Calculated properties

| Formula | Space group | Method | Remark | E_f [eV/atom] | experimental value |
|---|---|---|---|---|---|
| Sn4AuPt | P4/mmm, tetragonal | DFT (PBEsol) | - | -0.31 | - |
| InLi2CaS4 | I-42m, tetragonal | HSE06 hybrid DFT | - | -1.11 | - |
| PbSnCd2Sb4 | I-4, tetragonal | DFT-LDA | - | 0.06 | - |
| WTaS2Se2 | P3m1, trigonal | r2SCAN+D3(BJ) | - | -0.93 | - |
| ScNaSSe | R3m | RPA@r2SCAN | - | -1.86 | - |
| PbSrLi2As2 | P-3m1, trigonal | r2SCAN meta-GGA | - | -0.82 | - |
| Ca2In3Sn | Cm | r2SCAN meta-GGA | - | -0.52 | - |
| Sn3Si4 | R-3m, rhombohedral | r2SCAN+SOC | doubtful: it includes the strain energy of another functional's geometry | 0.15 | - |
| Al5CuTi | P4/mmm, tetragonal | PET-OMat-S (machine-learned potential) | - | -0.23 | - |
| Zn2LuSrSi2 | P-3m1, trigonal | MACE-MPA-0 (machine-learned potential) | - | -0.49 | - |
| PbMgSe2 | P-3m1, trigonal | DFT-LDA | - | -0.84 | - |
| AlPt2La2 | Immm, orthorhombic | AM05 | doubtful: it includes the strain energy of another functional's geometry | -0.98 | - |
| ordered PbS0.125Se0.375Te0.5 | R-3m, rhombohedral | DFT-LDA | doubtful: it includes the strain energy of another functional's geometry | -0.42 | - |
| TiNbHf2N4 | Pmm2, orthorhombic | r2SCAN meta-GGA | - | -1.71 | - |
| AlNbO4 | Pnc2 | r2SCAN+D3(BJ)-ATM | - | -3.07 | - |
| Al3CuAgNiZr3 | P-6, hexagonal | PET-OMat-S (machine-learned potential) | - | -0.45 | - |
| TaCu3 | P4/mmm | HSE06 hybrid DFT | doubtful: it includes the strain energy of another functional's geometry | 0.16 | - |
| Ag2SiTe3 | Cmc21 | r2SCAN meta-GGA | - | -0.10 | - |
| TaZr3N | Pm-3m, cubic | HSE06 hybrid DFT | doubtful: it includes the strain energy of another functional's geometry | -0.74 | - |
| PtMg2Ba | R3m, rhombohedral | MS-PBEl | doubtful: it includes the strain energy of another functional's geometry | -0.47 | - |
| FeC2N2SeS | Cm, monoclinic | r2SCAN meta-GGA | not the ground state; doubtful: it includes the strain energy of another functional's geometry | 0.14 | - |
| khatyrkite (CuAl2) | - | rMS-RPBEl | - | -0.20 | formation enthalpy = -40.2 kJ/mol (θ) |
| Bi2CdTe2Se2 | C2, monoclinic | SevenNet-l3i5 (machine-learned potential) | - | -0.24 | - |
| Mo3CrNb2 | R-3m, rhombohedral | r2SCAN meta-GGA | - | 0.12 | - |